Calculations on CuNiIn3 [P3m1] with TM yield a mean atomic volume of 17.9 Å³ per atom.
With DFT-PBEsol, we obtain for Ru1 Si1 [F4̄3m] a mean atomic volume of 18.2 Å³ per atom.
Calculations on Ge1 Zr1 [Cmcm] with hybrid DFT (HSE06) yield a mean atomic volume of 18.6 Å³ per atom.
Calculations on Bi2 K1 Mg4 Sb1 [P4/mmm] (uniaxially strained by +0.8% along [001]) with TM yield a mean atomic volume of 30.3 Å³ per atom.